DFT results

RPBE ΔSCF on r²SCAN+rVV10 geometries run on clean Ir(111), surface Ir atom (bonded to 9 Ir, and to N of the adsorbate; 0.1 Å above the adsorbate-free surface's top heavy atom) beside intact adsorbed tBuNH2, coverage 0.98 per nm² (remark: its lab check passed, but had no case like this) finished: Ir 4f7/2 core-level binding energy relative to EF (calibrated against one experimental peak) = 60.66 eV, iridium 4f7/2 core-electron binding energy shift (ΔCEBE) from the same level in the substrate = -0.15 eV